Calculated properties

compound & case & theory & remark & result \\
\hline
amorphous oxide with a metal composition of In:Ga:Zn = 1:3:2 & O atom (bonded to 1 In and 2 Ga; 3.98 Å from the defect) at interstitial H (charge -1; as a hydroxyl; nearest metals Zn at 2.4 Å, Zn at 2.4 Å, Zn at 2.4 Å, Ga at 2.6 Å and In at 2.7 Å) & r2SCAN & such values missed their lab check; a learned potential made the glass; metals trap two of the electrons, and in HSE06 such forms are almost never as stable as charge +1; includes a lasting rearrangement of the glass & ¹⁷O NMR quadrupolar coupling parameter C_Q 4.95 MHz; EFG asymmetry parameter η 0.21 \\
amorphous InGaZnO$_{4}$ with a low mass density of 4.75 g cm⁻³ & O atom (bonded to 1 In, 1 Ga and 1 Zn; to 2 In, 1 Ga and 1 Zn without the defect; 3.11 Å from the defect) at two interstitial H from a split H2 (charge 0; as one H on metal and a hydroxyl; the metals nearest to either H are In at 1.7 Å, Zn at 2.4 Å, Zn at 2.4 Å, In at 2.8 Å and Zn at 3.4 Å) & LAK on r2SCAN geometries & such values missed their lab check; a learned potential made the glass; the structure isn't a minimum in HSE06 & ¹⁷O NMR quadrupolar coupling parameter C_Q -3.27 MHz \\
amorphous In-Ga-Zn oxide (In:Ga:Zn = 1:1:4) & O atom (bonded to 1 In, 1 Ga and 2 Zn at 1.87 to 2.16 Å), defect-free, quenched sample 5 & LAK on r2SCAN geometries & such values missed their lab check; a learned potential made the glass & ¹⁷O NMR quadrupolar coupling parameter C_Q -2.32 MHz \\
amorphous In-Ga-Zn oxide (In:Ga:Zn = 2:1:3) & O atom (bonded to 1 In and 3 Zn at 1.89 to 2.27 Å), defect-free, quenched sample 3 & LAK on r2SCAN geometries & such values missed their lab check; a learned potential made the glass & ¹⁷O NMR quadrupolar coupling parameter C_Q 1.74 MHz \\